We ran r²SCAN on the (01-15) surface of ScZr2N2 in R-3m (remark: on (01−15), with the saddle 0.26 eV below the gas) and found that its dissociative adsorption barrier of gas-phase NH$_{3}$ (r2SCAN) is 0.00 eV.
When the (1 1 0) surface plane of TbCoSi$_{2}$ in Cmcm is calculated with r²SCAN (remark: on (110), with the saddle 0.14 eV below the gas), the dissociative adsorption barrier of gas-phase NH$_{3}$ (r2SCAN) is 0.00 eV.
We ran r²SCAN on the (1 3 1) surface plane of Sc$_{3}$SiTe$_{2}$ in C2/m (remark: on (131), with the saddle 0.01 eV below the gas) and found that its dissociative adsorption barrier of gas-phase NH$_{3}$ (r2SCAN) is 0.00 eV.
When the (11-20) surface of Ti3NbAl2 in P-3m1 is calculated with r²SCAN (remark: on (11−20), with the saddle 0.45 eV below the gas), the dissociative adsorption barrier of gas-phase NH$_{3}$ (r2SCAN) is 0.00 eV.
When the (1 0 1) surface plane of ScCoSn in Pnma is calculated with r²SCAN (remark: on (101), with the saddle 0.48 eV below the gas), the dissociative adsorption barrier of gas-phase NH$_{3}$ (r2SCAN) is 0.00 eV.
When the (1 0 3) surface plane of ScZr$_{2}$N$_{3}$ in Immm is calculated with r²SCAN (remark: on (103), with the saddle 0.04 eV below the gas), the dissociative adsorption barrier of gas-phase NH$_{3}$ (r2SCAN) is 0.00 eV.
When the (1 0 2) surface plane of Cu$_{3}$SiTe$_{4}$ in I$\bar{4}$2m is calculated with r²SCAN (remark: on (102), with the saddle 0.38 eV below the gas), the dissociative adsorption barrier of gas-phase NH$_{3}$ (r2SCAN) is 0.00 eV.
We ran r²SCAN on the (1 1 0) surface plane of Pt2Mo-type MoNi$_{2}$ (remark: on (110), with the saddle 0.18 eV below the gas) and found that its dissociative adsorption barrier of gas-phase NH$_{3}$ (r2SCAN) is 0.00 eV.
We ran r²SCAN on the (211) surface of Sc3Si2 in P4/mbm (remark: on (211), with the saddle 0.88 eV below the gas) and found that its dissociative adsorption barrier of gas-phase NH$_{3}$ (r2SCAN) is 0.00 eV.
When the (0001) surface plane of ThHg$_{3}$ in P6$_{3}$/mmc is calculated with r²SCAN (remark: on (0001), with the saddle 0.15 eV below the gas), the dissociative adsorption barrier of gas-phase NH$_{3}$ (r2SCAN) is 0.00 eV.
When the (0001) surface of Sc2Ta2C3 in R-3m is calculated with r²SCAN (remark: on (0001), with the saddle 0.63 eV below the gas), the dissociative adsorption barrier of gas-phase NH$_{3}$ (r2SCAN) is 0.00 eV.
When the (1 0 2) surface plane of stannite Cu$_{2}$ZnSiTe$_{4}$ in I$\bar{4}$2m is calculated with r²SCAN (remark: on (102), with the saddle 0.37 eV below the gas), the dissociative adsorption barrier of gas-phase NH$_{3}$ (r2SCAN) is 0.00 eV.
When the (0001) surface of Ti3V2Ge3 in P63/mcm is calculated with r²SCAN (remark: on (0001), with the saddle 0.44 eV below the gas), the dissociative adsorption barrier of gas-phase NH$_{3}$ (r2SCAN) is 0.00 eV.
When the (2 0 $\bar{1}$) surface plane of Sc$_{3}$FeGe$_{3}$ in C2/m is calculated with r²SCAN (remark: on (20−1), with the saddle 0.03 eV below the gas), the dissociative adsorption barrier of gas-phase NH$_{3}$ (r2SCAN) is 0.00 eV.
We ran r²SCAN on the (001) surface of La2Au in Pnma (remark: on (001), with the saddle 0.06 eV below the gas) and found that its dissociative adsorption barrier of gas-phase NH$_{3}$ (r2SCAN) is 0.00 eV.
When the (221) surface of Sc3In5 in Cmmm is calculated with r²SCAN (remark: on (221), with the saddle 0.04 eV below the gas), the dissociative adsorption barrier of gas-phase NH$_{3}$ (r2SCAN) is 0.00 eV.
We ran r²SCAN on the (013) surface of Sc2SbS in Pnma (remark: on (013), with the saddle 0.24 eV below the gas) and found that its dissociative adsorption barrier of gas-phase NH$_{3}$ (r2SCAN) is 0.00 eV.
We ran r²SCAN on the (1 0 3) surface plane of ZrMoMn in Imma (remark: on (103), with the saddle 0.21 eV below the gas) and found that its dissociative adsorption barrier of gas-phase NH$_{3}$ (r2SCAN) is 0.00 eV.
When the (0001) surface plane of Li$_{3}$Ca$_{2}$ in R$\bar{3}$m is calculated with r²SCAN (remark: on (0001), N next to Ca, H to Ca and Li), the dissociative adsorption barrier of gas-phase NH$_{3}$ (r2SCAN) is 0.12 eV, the NH$_{3}$ dissociation barrier relative to the adsorbed molecule at the r2SCAN level is 0.94 eV and the r2SCAN TS energy for NH$_{3}$ dissociation relative to the gas-phase molecule and clean surface is 0.115 eV.
We ran r²SCAN on the (0001) surface plane of Ti$_{3}$N$_{2}$ in P$\bar{3}$m1 (remark: on (0001), with the saddle 0.58 eV below the gas) and found that its dissociative adsorption barrier of gas-phase NH$_{3}$ (r2SCAN) is 0.00 eV.
We ran r²SCAN on the (0001) surface plane of Nd$_{5}$Se$_{2}$S$_{2}$ in R$\bar{3}$m (remark: on (0001), with the saddle 0.23 eV below the gas) and found that its dissociative adsorption barrier of gas-phase NH$_{3}$ (r2SCAN) is 0.00 eV.
We ran r²SCAN on the (010) surface of ZrB in Cmcm (remark: on (010), with the saddle 0.22 eV below the gas) and found that its dissociative adsorption barrier of gas-phase NH$_{3}$ (r2SCAN) is 0.00 eV.
We ran r²SCAN on the (11$\bar{2}$0) surface plane of Sc$_{2}$BiSe in R$\bar{3}$m (remark: on (11−20), with the saddle 0.45 eV below the gas) and found that its dissociative adsorption barrier of gas-phase NH$_{3}$ (r2SCAN) is 0.00 eV.
We ran r²SCAN on the (0001) surface of Zr2Zn3Al in R-3m (remark: on the Zr side of (0001), with the saddle 0.17 eV below the gas) and found that its dissociative adsorption barrier of gas-phase NH$_{3}$ (r2SCAN) is 0.00 eV.